{"compound": "Cu2MgSnS4", "space_group": "Pm", "method": "hybrid DFT (HSE06)", "calculated E_g (direct) [eV]": 0.65, "expt.": "Cu2MgSnS4 (I-42m): band gap = 1.6 eV"}
{"compound": "Zn2PN3", "space_group": "Imm2", "method": "hybrid DFT (HSE06)", "calculated E_g (direct) [eV]": 2.99}